TiMnRhGe (F-43m), (110) surface, 6.3 Å film
functional: DFT-PBEsol
work function: 4.5 eV

orthorhombic MgSiN2 (Pna21), Pt substituting for Si, 1 in 8
functional: hybrid DFT (HSE06)
substitution energy: 8.7 eV

N5Nb4V (P-6m2, #187), neutral H in an interstitial position (H_i), calculated in a cell of 40 atoms
functional: hybrid DFT (HSE06)
density of states within about 0.4 eV of the Fermi level: 0.079 states/eV per atom

AsCdGaS (R3m, #160)
functional: PET-MAD-S 1.6 (machine-learned potential)
lowest optical phonon at the zone centre (negative if imaginary): 51.58 cm⁻¹

Co4NiSi9W (R3m, #160), neutral missing Si atom (v_Si) (site 2 of 9), calculated in a cell of 45 atoms
functional: DFT (r2SCAN)
mean outward shift of the defect site's first shell of neighbours: -0.123 Å
largest shift of a host atom: 0.136 Å

LiCaCoH6, (110) film, about 9 Å thick
functional: vdW-DF2
electron affinity: 3.2 eV

Fe5Ir7 (Cmmm, #65)
functional: v2-sregTM
remark: not the ground state
density of states within about 0.4 eV of the Fermi level: 1.109 states/eV per atom
spin polarisation near the Fermi level: -3.25 %
largest spin moment on one atom: 2.725 μB

Ga2MnO4 (110) (C2/m, #12), 5.7 Å thick film
functional: hybrid DFT (HSE06)
remark: not the ground state
net moment: 0.7 μB/atom

Cr4GaNb (F-43m, #216), neutral antisite Cr on the Ga sublattice (Cr_Ga), relative to the pure elements, supercell of 24 atoms
functional: hybrid DFT (HSE06)
remark: doubtful: it includes the strain energy of another functional's geometry
defect formation energy: 1.3 eV

CaO6Ra2W (Fm-3m, #225)
functional: DFT (r2SCAN)
mean electron mass: 0.81 m_e

C2GaSTi4 (P-6m2, #187)
functional: PET-OMAD-S (machine-learned potential)
energy of formation: -1.1 eV/atom

Ag3BaY2, (110)-cut slab, ca. 8 Å thick, in the ordered crystal's own setting, outermost Ba sites occupied by Sr
functional: hybrid DFT (HSE06)
work function: 2.9 eV

Ir3PtSi4Y2 (P-4m2, #115), neutral missing Y atom (v_Y), calculated in a cell of 30 atoms
functional: DFT (r2SCAN)
density of states within about 0.4 eV of the Fermi level: 0.458 states/eV per atom

double perovskite AlO6Sr2Ta (Fm-3m, #225), Sb atom occupying an Al lattice site (Sb_Al), 1 of 4 replaced
functional: DFT (LDA)
remark: doubtful: it includes the strain energy of another functional's geometry
substitution energy: 7.6 eV

Co2Ti2Y (100) (I4/mmm, #139), 12.3 Å thick film
functional: SevenNet-0 (machine-learned potential)
surface energy: 1.5 J/m2

Cd2S6TeZn5 (R3m, #160), neutral missing S atom (v_S) (site 2 of 6), calculated in a cell of 42 atoms
functional: DFT (r2SCAN)
mean outward shift of the defect site's first shell of neighbours: -0.182 Å
largest shift of a host atom: 0.638 Å